Calculated properties

Within HSE06, the (001) surface of Na4UO5 [I4/m] (6.9 Å film) is found to have an E_vac − E_CBM of 1.10 eV. Within HSE12, a (001)-oriented slab of PbLiCsSe2 (ca. 10 Å thick, in the ordered crystal's own setting) is found to have an E_vac − E_CBM of 1.87 eV. Within PBEsol+D3(BJ), the (1 0 0) surface of AlInCu2Te4 [I-4, No. 82] (6.1 Å thin film) is found to have an E_vac − E_CBM of 3.88 eV. A sheet of MgI2 [R-3m] (2 layers) was studied in LDA, where its E_vac − E_CBM equals 3.44 eV. The (1 1 0) surface of SrGeF6 [Fm-3m, No. 225] (8.9 Å thin film) was studied in HISS, where its E_vac − E_CBM equals 2.43 eV. The (0 1 0) surface of AuNaSe2 [P21/c, No. 14] (8.4 Å thin film) was studied in GGA-PBEsol, where its E_vac − E_CBM equals 4.43 eV. The (1 0 0) surface of OsRb2Cl4Br2 [I4/mmm, No. 139] (10.7 Å thin film) was studied in r²SCAN, where its E_vac − E_CBM equals 5.41 eV. Within vdW-DF2, an isolated sheet of RhPCl2 [P3m1, No. 156] (1L) (remark: doubtful) is found to have an E_vac − E_CBM of 5.89 eV. Within HSE06, a (111) film of Mg8SiSn3 (about 12 Å thick, with Cd for the outermost Mg) is found to have an E_vac − E_CBM of 3.65 eV. Within OFR2, the (0 1 0) surface of PdAg2F4 [P21/c, No. 14] (13.1 Å thin film) is found to have an E_vac − E_CBM of 4.56 eV. The (110) surface of MnCoO4 [Imma] (6.0 Å film) was studied in r²SCAN+rVV10, where its E_vac − E_CBM equals 6.35 eV. The (11-20) surface of HgCd3S2Se2 [R3m, No. 160] (6.3 Å thin film) was studied in LDA, where its E_vac − E_CBM equals 4.50 eV. The (11-20) surface of ScYRb2S4 [P-3m1, No. 164] (7.8 Å thin film) was studied in HSE06, where its E_vac − E_CBM equals 1.69 eV. Within HSE12, an isolated sheet of alpha-ZrI2 (2-layer) is found to have an E_vac − E_CBM of 3.57 eV. The (10-10) surface of Cd2MgSe3 [P-3m1, No. 164] (3.4 Å thin film) was studied in LDA, where its E_vac − E_CBM equals 4.86 eV. The (1 0 0) surface of Ag3LiCl4 [I-42m, No. 121] (11.6 Å thin film) was studied in HISS+SOC, where its E_vac − E_CBM equals 4.66 eV. The (11-20) surface of Y2CaTe3 [P-3m1, No. 164] (4.4 Å thin film) was studied in r²SCAN, where its E_vac − E_CBM equals 2.86 eV. Within r²SCAN, the (1 0 0) surface of PtFr2H2 [I4/mmm, No. 139] (4.4 Å thin film) is found to have an E_vac − E_CBM of 0.91 eV. The (0 1 0) surface of Nb2Te3 [C2/m, No. 12] (3.6 Å thin film) was studied in GGA-PBEsol, where its E_vac − E_CBM equals 4.50 eV. Within HSE06, the (11-20) surface of LuCsTe2 [R-3m, No. 166] (8.8 Å thin film) is found to have an E_vac − E_CBM of 2.13 eV. Within GGA-PBEsol, the (11-20) surface of Al2In2BAs5 [R3m, No. 160] (6.0 Å thin film) is found to have an E_vac − E_CBM of 4.58 eV. The (100) surface of Hg2ZnTe3 [I-4m2] (6.7 Å film) was studied in GGA-PBEsol, where its E_vac − E_CBM equals 4.00 eV. The (1 0 0) surface of LiNa2PSe4 [I-4, No. 82] (7.1 Å thin film) was studied in r²SCAN, where its E_vac − E_CBM equals 3.74 eV. Within HSE06, the (1 0 0) surface of ZnCd2SeTe2 [I-4m2, No. 119] (6.6 Å thin film) is found to have an E_vac − E_CBM of 3.55 eV. A (11-20) film of KCuCl2 (about 10 Å thick (on the ordered crystal's own axes), with Cs for the outermost K) was studied in HSE06, where its E_vac − E_CBM equals 1.38 eV. An isolated sheet of CdAt2 [R-3m, No. 166] (2-layer) was studied in PBEsol+D3, where its E_vac − E_CBM equals 4.02 eV. Within GGA-PBEsol, the (0 1 0) surface of Pb2Mg2Se3Te [P1, No. 1] (10.4 Å thin film) (remark: doubtful: the cell's symmetry or starting geometry may have kept it from a lower structure) is found to have an E_vac − E_CBM of 3.92 eV. Within HSE06, the (11-20) surface of MgCu2Se2 [R-3m] (11.7 Å film) is found to have an E_vac − E_CBM of 3.94 eV. Within r²SCAN+D3(BJ), a sheet of ZnRe2O8 [P-3m1] (1 layer) is found to have an E_vac − E_CBM of 4.66 eV. Within r²SCAN, the (11-20) surface of KPF6 [R-3] (14.6 Å film) is found to have an E_vac − E_CBM of 1.16 eV. Within GGA-PBEsol, the (1 0 0) surface of α-cristobalite GeO2 (7.5 Å thin film) is found to have an E_vac − E_CBM of 4.87 eV. The (11-20) surface of BaKSb [P63/mmc, No. 194] (8.9 Å thin film) was studied in WC, where its E_vac − E_CBM equals 2.58 eV.